First-principles data

- tetragonal KLaSn2O6 in P4/mmm: PBE+D3 electron effective mass m* 0.19 m₀
- cubic SnC7 in P-43m: LAK electron effective mass m* 0.41 m₀
- monoclinic InSbOF5 in C2/m: PBEsol electron effective mass m* 0.38 m₀
- monoclinic Li2NiZrO4 in C2/m, -2.4% uniaxial strain along [010], other dimensions held: PW91 electron effective mass m* 2.24 m₀